Simulation summary

crystal; system; method; remark; result
fluorinated monoclinic ZrO2(-111), with 18.0 F per nm²; ligand transfer F* + SiHCl(CH3)2 → Cl* + SiHF(CH3)2, which hands Cl to a top Zr atom (originally bonded to 5 F and 3 O), 1.33 nm² cell; HSE06-D3(BJ)//r2SCAN+rVV10; "r2SCAN+rVV10 missed its lab check on barriers; a lower path may exist; includes a rearrangement after desorption; the starting site has a lower form; the surface is metastable, as it has a lower form"; largest cumulative energy rise from any state to a later one on the reaction and desorption pathway 1.63 eV
outward diffusion of H at the Pt(111) surface; the most weakly bound atom of an adsorbed layer of 14.8 H atoms/nm² (7 per cell), with the others left on the surface, from its most stable site 2.15 to 4.3 Å deep to that up to 2.15 Å deep; BEEF-vdW on rescaled rev-vdW-DF2 geometries; not checked against measurements; overall classical barrier height (ZPE excluded) 0.06 eV
nitrogen ingress at the (100) face of rhodium; 1.7 N atoms/nm², from the lowest-energy site within 2.15 Å below the surface to the lowest-energy site at a depth of 2.15–4.3 Å; r2SCAN+rVV10 on rescaled rev-vdW-DF2 geometries; -; overall classical barrier height (ZPE excluded) 2.06 eV
inward diffusion of H at the Si-terminated NiSi2(111) surface; the most weakly bound atom of an adsorbed layer of 9.8 H atoms/nm² (5 per cell), with the others left on the surface, from its most stable site up to 2.58 Å deep to that 2.58 to 5.16 Å deep; RPBE on rescaled rev-vdW-DF2 geometries; not checked against measurements; overall classical barrier height (ZPE excluded) 0.44 eV
inward diffusion of O at the Ru/Si-terminated CsCl-type RuSi(110) surface; 1.4 O atoms/nm², from its most stable site on the surface to that up to 2.15 Å deep; RPBE on rescaled rev-vdW-DF2 geometries; not checked against measurements; overall classical barrier height (ZPE excluded) 3.43 eV
inward diffusion of P at the Ni-terminated δ-Ni2Si(100) surface; axes b < a < c, 1.9 P atoms/nm², from its most stable site on the surface to that up to 2.15 Å deep; RPBE on rescaled rev-vdW-DF2 geometries; "not checked against measurements; the saddle leads to a state with a displaced host atom"; overall classical barrier height (ZPE excluded) 1.41 eV
hydroxylated monoclinic HfO2(-111) with 2.3×10¹⁴ cm⁻² terminal and 2.3×10¹⁴ cm⁻² bridging OH groups; reaction O-H* + Hf(OtBu)4 → O-Hf(OtBu)3* + tBuOH (first ligand exchange), lateral cell area of 1.31 nm²; rev-vdW-DF2//r2SCAN+rVV10; "r2SCAN+rVV10 missed its lab check on barriers; a higher saddle may lie on the way"; max(E_j − E_i) over all states i and later states j of the reaction path, including the desorbed state 1.08 eV
inward diffusion of S at the Al-terminated θ-CuAl2(001) surface; 1.4 S atoms/nm², from its most stable site on the surface to that 2.15 to 5 Å deep; RPBE on rescaled rev-vdW-DF2 geometries; not checked against measurements; overall classical barrier height (ZPE excluded) 3.73 eV
W(110) with its terrace covered by 0.9 F per nm²; etch step *WO + *F → WOF(g) (the W is an adatom, and takes F from the terrace), A = 1.13 nm² per surface cell; r2SCAN+rVV10; "not checked against measurements; the open-shell product is less sure"; largest cumulative energy rise from any state to a later one on the reaction and desorption pathway 6.48 eV
Si(111) surface with each topmost Si atom bonded to one H atom; etch step (*Si)3Si• + FNO(g) → (*Si)3SiF + NO(g) (the dangling bond taking F from FNO), 1.15 nm² slab model; HSE06-D3(BJ)//r2SCAN+rVV10 with a ωB97M-V cluster correction; "r2SCAN+rVV10 missed its lab check on barriers; no saddle was found; other bonds change too; semilocal DFT tends to lower or remove radicals' barriers"; max(E_later − E_earlier) over all pairs of states on the reaction pathway, desorption included 0.50 eV
N out-diffusion at the Ni/Si-terminated NiSi(111) surface; axes b < a < c, the most weakly bound atom of an adsorbed layer of 5.2 N atoms/nm² (4 per cell), with the others left on the surface, from its most stable site 2.15 to 4.3 Å deep to that up to 2.15 Å deep; RPBE on rescaled rev-vdW-DF2 geometries; "not checked against measurements; the layer reconstructs the surface, and other reconstructions may be lower"; overall classical barrier height (ZPE excluded) 0.82 eV
inward migration of hydrogen at the Al/Ir-terminated (110) surface of IrAl; most weakly bound atom of a 9.8 atoms/nm² H adlayer (5 per cell), the rest remaining adsorbed, from its most stable subsurface site within 2.15 Å of the surface to its most stable site at a depth of 2.15–4.3 Å; rev-vdW-DF2; not checked against measurements; "overall classical barrier height (ZPE excluded) 0.75 eV; ΔZPE‡ -0.01 eV; pre-exponential factor at 300 °C 1e+13 s⁻¹"
(110) face of rutile TiO2 without adsorbates; "etch step *Ti + *OH + HBr(g) → *Ti-Br + H2O(g) (HBr turning OH into H2O; once the site has reacted with 1 HBr), A = 1.15 nm² per surface cell"; r2SCAN+rVV10; "not checked against measurements; a better way to the gas may need less; no saddle was found; sensitive to the slab's thickness"; largest cumulative energy rise from any state to a later one on the reaction and desorption pathway 1.97 eV
outward diffusion of N at the Si-terminated MnP-type RhSi(011) surface; axes b < a < c, 1.3 N atoms/nm², from its most stable site up to 2.15 Å deep to that on the surface; RPBE on rescaled rev-vdW-DF2 geometries; not checked against measurements; overall classical barrier height (ZPE excluded) 0.58 eV
(101)-oriented alpha-cristobalite SiO2 with a silanol number of 4.9 OH/nm2 (all single silanols); "reaction O-AlMe2* + OH → O-AlMe(CH2)* + H2O (hydrogen abstraction by a radical; following O-H* + AlMe3 → O-AlMe2* + CH4; the grafted Al is bonded to one O and one OH of the surface), lateral cell size 1.63 nm²"; rev-vdW-DF2//r2SCAN+rVV10; "not checked against measurements; no saddle was found"; overall barrier E_b (biggest climb from any state to a downstream state, up to and including desorption) 0.17 eV
Si(001)-2×1 with H background coverage around the reaction site and one Sb atom just beneath that site; reaction Cl* + H* → HCl(g) (recombinative desorption) at neighbouring atoms of two dimers in one row (Si-Cl and Si-H), lateral cell area of 2.36 nm²; rev-vdW-DF2//r2SCAN+rVV10; "r2SCAN+rVV10 missed its lab check on barriers; its electronic state is in doubt"; max(E_j − E_i) over all states i and later states j of the reaction path, including the desorbed state 1.96 eV
inward migration of oxygen at the Al/Sc-terminated (111) surface of Al3Sc; O_ads → O_sub for the weakest-bound of 9 adatoms per cell (10.3 atoms nm⁻²), minimum-energy sites, subsurface site taken within the first 2.15 Å, coadsorbates staying on the surface; rev-vdW-DF2; "not checked against measurements; the layer reconstructs the surface, and other reconstructions may be lower"; "overall classical barrier height (ZPE excluded) 1.47 eV; ΔZPE‡ -0.03 eV; pre-exponential factor at 300 °C 7.8e+12 s⁻¹"
Mo(110) with its terrace covered by 5.4 Cl per nm²; etch step *MoCl4 + *Cl → MoCl5(g) (the Mo is an adatom, and takes Cl from the terrace), A = 1.12 nm² per surface cell; RPBE//r2SCAN+rVV10; "not checked against measurements; the open-shell product is less sure"; largest cumulative energy rise from any state to a later one on the reaction and desorption pathway 3.10 eV
inward diffusion of N at the Ru(0001) surface; 1.7 N atoms/nm², from its most stable site on the surface to that up to 2.15 Å deep; rev-vdW-DF2; -; "overall classical barrier height (ZPE excluded) 2.77 eV; ΔZPE‡ -0.01 eV; pre-exponential factor at 300 °C 6.9e+12 s⁻¹"
outward diffusion of N at the Si-terminated hexagonal MoSi2(10-11) surface; from the preferred subsurface site in the top 2.15 Å to the preferred adsorption site, at 1.4 N atoms per nm²; BEEF-vdW on rescaled rev-vdW-DF2 geometries; not checked against measurements; overall classical barrier height (ZPE excluded) 0.14 eV
α-AlF3(01-12) at its fivefold site; ligand transfer F* + SiCl2(CH3)2 → Cl* + SiFCl(CH3)2, which hands Cl to a top Al atom (originally bonded to 5 F), 1.92 nm² cell; HSE06-D3(BJ)//r2SCAN+rVV10; "r2SCAN+rVV10 missed its lab check on barriers; the ligand ends on another atom"; largest cumulative energy rise from any state to a later one on the reaction and desorption pathway 0.92 eV
inward migration of carbon at the Co/Si-terminated (110) surface of CoSi2; 1.2 × 10¹⁴ C atoms/cm², from the preferred adsorption site to the preferred site up to 2.15 Å below the surface; RPBE on rescaled rev-vdW-DF2 geometries; "not checked against measurements; a lower route may have been missed"; overall classical barrier height (ZPE excluded) 0.81 eV
β-Si3N4(0001) with 6.0 NH2 and 6.0 NH per nm²; reaction N-H* + Ti(NMe2)4 → N-Ti(NMe2)3* + HNMe2 (first ligand exchange), 1.50 nm² cell; rev-vdW-DF2//r2SCAN+rVV10; "r2SCAN+rVV10 missed its lab check on barriers; includes a rearrangement after desorption"; max(E_j − E_i) over all states i and later states j of the reaction path, including the desorbed state 1.23 eV
outward hopping of O at the Si termination of TaSi2(10-12); surface coverage of 4.9 O atoms per nm², 5 per supercell, most weakly adsorbed atom going from its most favorable site no deeper than 2.15 Å to its most favorable surface site, the rest left on the surface; r2SCAN+rVV10 on rescaled rev-vdW-DF2 geometries; "not checked against measurements; the saddle leads to a state with a displaced host atom"; overall classical barrier height (ZPE excluded) 0.71 eV
outward hopping of B at the Al termination of RuAl(100); B areal density 1.4 nm⁻², from the energetically preferred site 2.15–4.3 Å below the surface to that in the top 2.15 Å; BEEF-vdW on rescaled rev-vdW-DF2 geometries; not checked against measurements; overall classical barrier height (ZPE excluded) 1.05 eV
oxygen ingress at the (100) face of copper; 1.7 × 10¹⁴ O atoms/cm², from the preferred adsorption site to the preferred site up to 2.15 Å below the surface; BEEF-vdW on rescaled rev-vdW-DF2 geometries; -; overall classical barrier height (ZPE excluded) 2.18 eV
N diffusion toward the bulk at the Si-terminated IrSi(011) surface; axes b < a < c, 1.3 N atoms/nm², from its most stable site on the surface to that up to 2.15 Å deep; RPBE on rescaled rev-vdW-DF2 geometries; "not checked against measurements; a whole plane shifted sideways, so it may depend on the slab's size"; overall classical barrier height (ZPE excluded) 2.02 eV
AlOF in amorphous form; ligand transfer F* + Sn(acac)2 → acac* + SnF(acac), which hands acac to a top Al atom (originally bonded to 4 F and 2 O), A = 1.39 nm² per surface cell; ωB97M-V//r2SCAN+rVV10; "r2SCAN+rVV10 missed its lab check on barriers; a lower path may exist; one site of one small amorphous model; the product has a lower form; the saddle covers only part of the step; the saddle may be that of another motion; the starting site has a lower form"; largest cumulative energy rise from any state to a later one on the reaction and desorption pathway 3.11 eV
outward carbon transport at the (100)-oriented palladium surface; C areal density 1.6 nm⁻², from the energetically preferred site 2.15–4.3 Å below the surface to that in the top 2.15 Å; RPBE on rescaled rev-vdW-DF2 geometries; -; overall classical barrier height (ZPE excluded) 1.06 eV
bare alpha-Al2O3(0001); "etch step *OH + *OH → *O + H2O(g) (H2O forming from OH and a neighbouring OH; once the site has reacted with 2 HF), A = 1.37 nm² per surface cell"; rev-vdW-DF2//r2SCAN+rVV10; "not checked against measurements; a better way to the gas may need less; the initial surface may have a lower form"; largest cumulative energy rise from any state to a later one on the reaction and desorption pathway 2.54 eV
outward diffusion of O at the Al-terminated γ-TiAl(110) surface; indices of the four-atom cell, 1.5 O atoms/nm², from its most stable site 2.15 to 5 Å deep to that up to 2.15 Å deep; r2SCAN+rVV10 on rescaled rev-vdW-DF2 geometries; "not checked against measurements; the slab may have a lower magnetic state"; overall classical barrier height (ZPE excluded) 1.30 eV
NiAl(110) with 1.1 F per square nanometre adsorbed on its terrace; etch step *NiF + *F → NiF2(g) (the Ni is an adatom, and takes F from the terrace), A = 0.92 nm² per surface cell; RPBE//r2SCAN+rVV10; "not checked against measurements; the open-shell product is less sure; the saddle may be that of another motion"; largest cumulative energy rise from any state to a later one on the reaction and desorption pathway 2.71 eV